Simulation summary

formula & case & theory & remark & ¹⁷O quadrupole coupling constant (C_Q) [MHz] & quadrupolar asymmetry parameter η$_Q$ \\
\hline
amorphous InGaZnO$_4$ generated with a cooling rate of 270 K/ps & O atom (bonded to 1 Ga and 3 Zn at 1.97 to 2.03 Å), defect-free, quenched sample 4 & DFT-r2SCAN & such values missed their lab check; a learned potential made the glass & -2.04 & 0.59 \\